Computed values

Calculations on B1 magnesia with r²SCAN+D3(BJ) yield an incompressibility of 176 GPa. In experiments on it, the bulk modulus is 162.8 GPa (periclase, 298 K, adiabatic, Voigt-Reuss-Hill average). Calculations on spinel magnesium thioaluminate ((001) plane strained biaxially by -0.5%) with DFT (PBE) yield an elastic strain energy of 0.243 meV atom⁻¹ and a ⟨σ∥⟩ (tension positive) of -0.413 GPa. With DFT (PBEsol), we obtain for CuRu (space group P4/mmm, no. 123) an incompressibility of 239 GPa. Calculations on Ga3Te2S (space group P-3m1) (P-3m1 order with 17% unlike pairs) with DFT-LDA yield a DOS near EF (about ±0.4 eV) of 0.386 states/eV per atom. With DFT (PBE), we obtain for S₃SrV (space group P6₃/mmc, no. 194) a formation energy from the elements of -1.29 eV atom⁻¹. Calculations on Al₂Ba₃Pb₂ (space group Immm, no. 71) with MS2 yield a DOS near EF (about ±0.2 eV) of 0.360 states/eV per atom. With DFT (PBEsol), we obtain for SrCaTi2O6 (space group Fm-3m) a theoretical smallest direct gap of 1.835 eV. Calculations on Al₅GaN₆ (space group R3, no. 146) with SevenNet-l3i5 (machine-learned potential) yield a lowest zone-center optical phonon frequency (negative if imaginary) of 197.7 1/cm. Calculations on CGeSiSn (space group R3m, no. 160) with rev-vdW-DF2 yield a lattice parameter along the a axis of 3.350 angstrom, a unit-cell parameter c of 45.34 angstrom, a ρ_calc of 5.234 g/cm^3 and a nearest-neighbor distance averaged over all atoms of 2.205 angstrom. Calculations on ordered Hf₀.₅Zr₀.₅S₁.₅Se₀.₅ (space group P3m1, no. 156) with PBE+D3(BJ) yield a reciprocal of the direction-averaged inverse hole effective mass of 0.293 m_e, a shear modulus (VRH average) of 27.78 GPa, an E_VRH of 67.39 GPa, an elastic constant C11 of 135.7 GPa and an elastic constant C12 of 26.45 GPa. Calculations on PdS₂Sn (space group Imma, no. 74) with DFT (PBEsol) yield a V/N of 20.9 Å³/atom. With LDA (VWN), we obtain for Ga₃Li (space group Pm-3m, no. 221) (remark: doubtful) an avg. Fermi velocity vF of 12.31 10⁵ m/s.